Simulation summary

[r²SCAN] CsCl-type LuCd (Pm-3m, cubic), (110) surface, slab thickness = 10.2 Å: density of states within about 0.2 eV of the Fermi level = 1.025 states/eV per atom
[rMS-RPBEl] monoclinic VTe2, two-dimensional (2D) nanosheet, number of layers: 2: density of states within about 0.2 eV of the Fermi level = 0.496 states/eV per atom, spin polarisation near the Fermi level = 48.26 %, largest spin moment on one atom = 1.818 μB
[PBEsol] rhombohedral RuRh4 intermetallic (R-3m, rhombohedral), (10-11) surface, slab thickness = 4.6 Å: density of states within about 0.2 eV of the Fermi level = 1.780 states/eV per atom
[PBEsol] PdCuGa intermetallic, slab model of the (100) surface, approximately 8 Å thick, with Pt on the outermost Cu sites (remark: doubtful): density of states within about 0.2 eV of the Fermi level = 0.395 states/eV per atom